Crystal; Space group; System; Functional; Remark; Result
Si0.5Ge0.5(100), with OH on each dimer's Si and H on its Ge, on alternate sides of the row, after replacing 3.3 OH per nm² by Cl; -; reaction OH(surface) + HCl(g) → Cl(surface) + H2O(g), surface area of 1.23 nm² per cell; RPBE//r2SCAN+rVV10; "r2SCAN+rVV10 missed its lab check on metals; one random arrangement of the alloy"; "mean energy of reaction for building up this coverage from zero -0.24 eV; mean energy of reaction for raising the coverage from 2.4 per nm² to this value -0.22 eV"
pristine Ru(0001); -; ordered monolayer of the phosphonic acid C11H26NO3P (R-PO(OH)2 → RPO3H* + ½ H2, R = 11-aminoundecyl), molecular coverage 3.97 nm⁻², 1 per periodic cell; optB88-vdW on rev-vdW-DF2 geometries; "not checked against measurements; noisy by about 0.05 eV"; substrate work function before coating 5.32 eV
amorphous HfO2 with 6.7 OH groups/nm²; -; O atom (bonded to C) of intact adsorbed CO, adsorbate coverage of 0.84 per nm²; HSE06 ΔSCF on r2SCAN+rVV10 geometries; "not checked against measurements; one small patch, and a learned potential made the glass; less sure, as electrons probably drifted into a level that the hole pulls down"; ΔBE(O 1s) vs. O bonded to C in CO(g) -2.27 eV
amorphous InGaZnO4 with a low mass density of 5.24 g cm⁻³; -; "O atom (neighbours Ga at 1.89 Å (which has 4 O), In at 2.03 Å (4 O), Zn at 2.09 Å (4 O); 2.01 Å from the defect) at an O vacancy (charge 0; the missing O was bonded to 1 In, 2 Ga and 1 Zn; nearest metals Zn at 1.7 Å, Ga at 1.8 Å, Ga at 1.9 Å, In at 2.5 Å and Zn at 3.7 Å)"; r2SCAN ΔSCF; "not checked against measurements; a learned potential made the glass"; O 1s core-level binding energy shift relative to the O average in the defect-free film -0.30 eV
amorphous Al2O3 with 7.2 OH per nm²; -; "reaction [CH3S]* + MoCl5 → Cl* + [CH3S]MoCl4 at a full inhibitor layer of methanethiol (bound by MeSH + OH* → CH3S* + H2O; 4.5 per nm²), 1.11 nm² cell, gas at 10 Pa"; transition-state theory on optB88-vdW//r2SCAN+rVV10; "not checked against measurements; from a constrained structure, not a true saddle; one patch of a glass that a learned potential made; the adsorbed product is only the whole precursor, with a bridging ligand; the products lie above the transition state; the slab has a lower form; with estimated vibrations"; "log10 of net reaction events per site per second at 250 °C, disregarding competing reactions 4.1; log10 of net reaction events per site per second at 400 °C, disregarding competing reactions 4.1; log10 of net reaction events per site per second at 550 °C, disregarding competing reactions 4.0"
amorphous SiO2 with 4.1 OH per nm²; -; "reaction O-H* + MoF6 → O-MoF5* + HF at a full inhibitor layer of trimethoxy(propyl)silane (bound by Si(nPr)(OMe)3 + H* → SiC5H13O2* + CH4O; 2.8 per nm²), 1.45 nm² cell, gas at 10 Pa"; transition-state theory on HSE06-D3(BJ)//r2SCAN+rVV10; "not checked against measurements; one patch of a glass that a learned potential made; the slab has a lower form; with estimated vibrations"; "log10 of net reaction events per site per second at 250 °C, disregarding competing reactions -21.8; log10 of net reaction events per site per second at 400 °C, disregarding competing reactions -16.8; log10 of net reaction events per site per second at 550 °C, disregarding competing reactions -13.5"
cubic cadmium telluride; F-43m, #216; substitutional Al on the Cd site at the (111) intrinsic stacking fault, net charge +1 e; PBEsol on r2SCAN geometries; not checked against measurements; "dopant segregation energy at the site closest to the fault plane, taken from the side of the polar fault with the lower dopant energy, negative values meaning segregation is favored 0.008 eV; dopant segregation energy at the most favorable site near the fault, taken from the side of the polar fault with the lower dopant energy, negative values meaning segregation is favored -0.001 eV"
gas-phase dissociative ionization e⁻ + AlMeCl2 → AlCl2 + CH3⁺ + 2 e⁻; -; -; ωB97M-V//ωB97X-D3(BJ); not checked against measurements; 0 K thermochemical threshold energy 13.40 eV
GaN (000-1) face covered with adsorbed hydrogen; -; neutral O atom on N's site, fractional H surface coverage 0.75, slab supercell with 1.05 nm² surface area per side; r2SCAN+rVV10; the polar slab has an unscreened field; "mean length of the O atom's bonds to the host (in the top atomic layer (a covered site)) 2.07 Å; average oxygen–host bond length (oxygen in the third atomic layer) 2.03 Å; mean length of the O atom's bonds to the host (in the fifth atomic layer) 2.03 Å"
HF attack on cluster-modeled low-k organosilicate (Si(CH3)2F-OSiH3) in water with Si-O bond rupture; -; extra explicit waters: 3, etchant: 1 M, mechanism: associative; PBE0-D3(BJ)/SMD//B3LYP-D4; this method missed its lab check; "ΔG‡(25 °C, largest rise from reactants or any earlier minimum) 71.6 kJ/mol; log10 of the pseudo-first-order Eyring rate constant per bond in s⁻¹ at 25 °C and 1 mol/L etchant 0.3"
CF3CO* dissociation to CF3* + CO* on CO-precovered Rh(111) (4.0 CO nm⁻²); -; in-plane cell area 1.01 nm²; RPBE//rev-vdW-DF2; -; "forward activation barrier from the adsorbed reactant 1.40 eV; reverse barrier referenced to the products adsorbed separately 2.19 eV; ΔEa,app (covered − clean), with gas-phase reference states 0.24 eV"
4H-silicon carbide; -; Si_C defect, ground-state structure at each charge state q; r2SCAN; not checked against measurements; "(+1/0) defect level above the top of the valence band 0.15 eV; d(ET − EV)/dp, +1/0 level 5 meV/GPa; d[EC − ε(+1/0)]/dP -3 meV/GPa"
gaseous SCl3; -; name: sulfur trichloride; binary-encounter-Bethe (BEB) theory on Hartree-Fock orbitals with an ωB97M-V threshold; not checked against measurements; "total cross section for ionization by electron impact at 70 eV 12.3 Å²; total cross section for ionization by electron impact at 100 eV 11.8 Å²; total cross section for ionization by electron impact at 200 eV 9.16 Å²; total cross section for ionization by electron impact at 500 eV 5.24 Å²; total cross section for ionization by electron impact at 1000 eV 3.14 Å²"
bare RuAl(110); -; "Cl atom (bonded to Al, and to Ru of the surface; one of 2 alike) of intact adsorbed AlCl3, coverage 1.00 per nm²"; RPBE ΔSCF on r2SCAN+rVV10 geometries; "its lab check passed, but had no case like this; at best metastable, as a reacted form is lower"; Fermi-referenced Cl 2p3/2 XPS binding energy calibrated to a single measured peak 198.89 eV
reaction cyclo[CH2CH2CH2CHCHCH]* → chd* + H* on N/Ti-terminated TiN(100); -; chd: 1,3-cyclohexadiene; optB88-vdW//rev-vdW-DF2; not checked against measurements; reaction energy with each species adsorbed separately 1.05 eV
H-passivated Si(100)-2×1 (one H on every dimer atom) after an uptake of 1.7 HF/nm²; -; recoil ejection of F from the surface, F coordinated to 1 Si of the surface, topmost atom 0.13 Å higher, F kicked straight out along the normal, lateral cell area 1.18 nm², 0 K; r2SCAN+rVV10 on r2SCAN geometries; the same calculation in r2SCAN missed its lab check on differences between elements' cohesive energies; single-point removal energy of neutral F with no geometry optimization 6.33 eV
gas-phase reaction Cu(OEt) → Cu(OH) + C2H4; -; -; ωB97M-V//PBE0-D3(BJ); not checked against measurements; "Δ‡H at 298 K (one step) 227.7 kJ/mol; Δ‡G (one step, 298 K, 1 bar) 230 kJ/mol; Δ‡G (one step, 500 K, 1 bar) 231 kJ/mol; Δ‡G (one step, 700 K, 1 bar) 231 kJ/mol"
gaseous SiF3⁻; -; singlet, anion of: silicon trifluoride; ωB97X-D3(BJ); -; "Si–F distance (center to ligand) 1.676 Å; angle subtended at Si by two F atoms 97 degrees"
dissociative ionization of gaseous RuO2I into RuO2 + I⁺ + 2 e⁻ by electron impact; -; -; ωB97M-V//ωB97X-D3(BJ); "not checked against measurements; includes a large, rough spin-orbit shift"; 0 K thermochemical threshold energy 12.20 eV
the reaction SiH2CH2CHCH2* → SiHCH2CHCH2* + H* on Si-terminated PtSi(011) (axes b < a < c); -; -; rev-vdW-DF2; this method missed its lab check; forward activation barrier from the adsorbed reactant 0.31 eV
O atom adsorbed on the surface of a freestanding 1T-HfSe2 monolayer; -; -; r2SCAN+rVV10; "the same atoms are lower as another defect; not checked against measurements"; ΔHf(q = 0) vs O2 gas -0.80 eV
beta-silicon nitride; -; Hf_Si-P_Si associate, charge +1, C1 but nearly Cs symmetry, atom: the defect's P, with 4 N as neighbours; r2SCAN; -; "ωE (stiffest axis, all other atoms clamped) 667 cm^-1; ν̃_E (intermediate-stiffness axis, all other atoms fixed) 637 cm^-1; ν̃_E (softest axis, all other atoms fixed) 628 cm^-1"
formation of the WOCl2⁺/Cl⁻ ion pair in electron collisions with free WOCl3 molecules; -; -; CCSD(T)//ωB97X-D3(BJ); "not checked against measurements; some of this molecule's thresholds have a large triples correction"; 0 K thermochemical threshold energy 8.88 eV
F(ads) on bare Pd(111), atomic adsorption; -; 0.95 adsorbates per nm²; vdW-DF2; -; closest bonding distance of adsorbate F to surface Pd 2.30 Å